Q: What does HSE06+D3(BJ) give for ZnCdAl2Br8 (P1, #1) (using the ZnCdAl2Cl8 cell parameters)?
A: The calculated band gap is 3.81 eV.

Q: What does r²SCAN give for Rb2AuCl (R3m, #160)?
A: The volume is 38.8 Å³/atom.